We ran r2SCAN+rVV10 on rescaled rev-vdW-DF2 geometries on migration of atomic fluorine into the Rh(211) stepped surface (1.4 F atoms/nm², from its most stable site up to 2.15 Å deep to that 2.15 to 4.3 Å deep) (remark: not checked against measurements; the slab may have a lower magnetic state; a host atom moved far off its site; the saddle leads to a state with a displaced host atom; not the effective barrier, as the route passes a lower minimum that would trap the atom) and found that its transition-state energy relative to the initial state, excluding zero-point energy is 1.50 eV.
We ran BEEF-vdW on rescaled rev-vdW-DF2 geometries on phosphorus outdiffusion at the molybdenum (110) surface (1.8 P atoms/nm², from its most stable site up to 2.15 Å deep to that on the surface) (remark: not checked against measurements; metastable, as a structure with a displaced host atom lies over 1 eV lower; the saddle leads to a state with a displaced host atom; not the effective barrier, as the route passes a lower minimum that would trap the atom) and found that its transition-state energy relative to the initial state, excluding zero-point energy is 0.00 eV.
We ran RPBE on rescaled rev-vdW-DF2 geometries on inward diffusion of H at the Si-terminated C49-TiSi2(021) surface (axes a < c < b, the most weakly bound atom of an adsorbed layer of 9.8 H atoms/nm² (8 per cell), with the others left on the surface, from its most stable site up to 2.37 Å deep to that 2.37 to 4.73 Å deep) (remark: not checked against measurements; the real surface would probably be partly covered by its own adatoms; metastable, as a structure with another adatom moved lies lower; a lower minimum on the outer side makes the barrier from there higher; the saddle leads to a state with another adatom moved; not the effective barrier, as the route passes a lower minimum that would trap the atom) and found that its transition-state energy relative to the initial state, excluding zero-point energy is 0.15 eV.
When O ingress at the Si-terminated (112) face of MoSi2 (tetragonal) (the most weakly bound atom of an adsorbed layer of 9.7 O atoms/nm² (8 per cell), with the others left on the surface, from its most stable site up to 2.15 Å deep to that 2.15 to 4.3 Å deep) is calculated with rev-vdW-DF2 (remark: not checked against measurements; the layer reconstructs the surface, and other reconstructions may be lower; a whole plane shifted sideways, so it may depend on the slab's size; metastable, as a structure with a displaced host atom lies over 1 eV lower; not the effective barrier, as the route passes a lower minimum that would trap the atom), the transition-state energy relative to the initial state, excluding zero-point energy is 3.17 eV.
We ran rev-vdW-DF2 on N penetration into RhAl(110) (Al/Rh termination) (the most weakly bound atom of an adsorbed layer of 5.3 N atoms/nm² (4 per cell), with the others left on the surface, from its most stable site up to 2.15 Å deep to that 2.15 to 4.3 Å deep) (remark: not checked against measurements; not the effective barrier, as the route passes a lower minimum that would trap the atom) and found that its transition-state energy relative to the initial state, excluding zero-point energy is 1.76 eV.
When outward Cl diffusion at NbSi2(10-12) (Si-terminated) (1.0 Cl atoms/nm², from its most stable site 2.15 to 4.3 Å deep to that up to 2.15 Å deep) is calculated with RPBE on rescaled rev-vdW-DF2 geometries (remark: not checked against measurements; metastable, as a structure with a displaced host atom lies over 1 eV lower; the saddle leads to a state with a displaced host atom; not the effective barrier, as the route passes a lower minimum that would trap the atom), the transition-state energy relative to the initial state, excluding zero-point energy is 0.50 eV.